Simulation summary

Q: What does HSE06 hybrid DFT give for CuGaRhO4 in P4122?
A: The magnitude of the largest Cu magnetic moment within atomic spheres is 0.76 μ_B.

Q: What does r²SCAN+rVV10 shifted to the HSE06 gap give for K4GaBr7 in C2?
A: The index of refraction along b at a wavelength of 589 nm is 1.72, the RI at 589 nm (vibration direction 32° from a) is 1.73 and the refractive index at 589 nm at 56° to the c axis is 1.73.